formula, space group, case, method, nearest-neighbor Pb–Si distance (4 Si atoms) [angstrom], Pb–Si stretching force constant for the 4 nearest Si neighbors [eV/Å²]
3C-SiC, F-43m, "Pb on C's site, neutral", hybrid DFT (HSE06), 2.29, 17.8